DFT results

PET-OMat-S (machine-learned potential) run on monoclinic Bi3Te2Se2 (C2/m) finished: E_f = -0.2 eV atom⁻¹
MS2 run on monoclinic Be2CdSe2S (Cc) (remark: doubtful: it includes the strain energy of another functional's geometry) finished: E_f = -0.8 eV atom⁻¹
PBEsol run on monoclinic magnesium niobium nitride (Mg2NbN3) (C2/c) finished: E_f = -1.2 eV atom⁻¹
r²SCAN+D3(BJ)-ATM run on tetragonal Mg-Sc-Rh compound Mg3Sc4Rh (P4/mmm) (remark: doubtful: it includes the strain energy of another functional's geometry) finished: E_f = -0.3 eV atom⁻¹
r2SCAN run on monoclinic palladium nickel germanide (PdNi2Ge2) (Pm) finished: E_f = -0.3 eV atom⁻¹
r²SCAN+D3(BJ) run on ZrS2IBr (P-1) finished: E_f = -1.4 eV atom⁻¹
LDA run on monoclinic La-Ga compound LaGa3 (C2/m) (remark: doubtful: it includes the strain energy of another functional's geometry) finished: E_f = -0.6 eV atom⁻¹
r2SCAN run on monoclinic ZnCd5S5Te (Cm) finished: E_f = -0.8 eV atom⁻¹
PBEsol run on tetragonal ordered YIn0.75Ga0.25Al2 (I4/mmm) finished: E_f = -0.4 eV atom⁻¹
BEEF-vdW run on tetragonal Pu4S3OF4 (I-42m) (remark: doubtful: it includes the strain energy of another functional's geometry) finished: E_f = -2.8 eV atom⁻¹
r²SCAN+rVV10+SOC run on InSbSe2 (R-3m) (remark: doubtful: it includes the strain energy of another functional's geometry) finished: E_f = -0.3 eV atom⁻¹
PBEsol run on HfNb2VN4 (P3m1) finished: E_f = -1.4 eV atom⁻¹
PET-OMat-S (machine-learned potential) run on tetragonal Sr-Ca-La-Ir compound SrCa2LaIr (P4/mmm) finished: E_f = -0.3 eV atom⁻¹
MACE-MPA-0 (machine-learned potential) run on cubic manganese carbide (Mn23C6) (Fm-3m) finished: E_f = -0.2 eV atom⁻¹
HSE06 run on monoclinic Mg3S2Se (Cm) finished: E_f = -1.5 eV atom⁻¹
r2SCAN run on tetragonal Li-Cd-Ag compound Li2Cd2Ag (P4/m) finished: E_f = -0.2 eV atom⁻¹
r²SCAN+rVV10 run on Cs2CuMnI5Cl (Fmm2) (remark: doubtful) finished: E_f = -1.3 eV atom⁻¹
HSE06 run on orthorhombic Au-Cu compound Au6Cu5 (Immm) (remark: doubtful: it includes the strain energy of another functional's geometry) finished: E_f = 0.0 eV atom⁻¹
HSE06 run on Cu2O (P43212) (remark: doubtful: it includes the strain energy of another functional's geometry) finished: E_f = -0.3 eV atom⁻¹ [lab value: Cu2O (cuprite, Pn-3m): formation enthalpy = -168.6 kJ/mol (298 K)]
BEEF-vdW run on TiWCo6Al4 (Pmmm) (remark: doubtful: it includes the strain energy of another functional's geometry) finished: E_f = -0.4 eV atom⁻¹
PET-OMat-S (machine-learned potential) run on orthorhombic zirconium antimonide (ZrSb) (Cmcm) finished: E_f = -0.7 eV atom⁻¹
MACE-MPA-0 (machine-learned potential) run on monoclinic ordered Sc3Hf0.5Zr0.5O6 (Pm) finished: E_f = -3.5 eV atom⁻¹
r2SCAN run on In2Ga6As3PSb4 (Fmm2) finished: E_f = -0.3 eV atom⁻¹
BEEF-vdW run on monoclinic Hf5CN4 (C2/m) (remark: doubtful: it includes the strain energy of another functional's geometry) finished: E_f = -1.6 eV atom⁻¹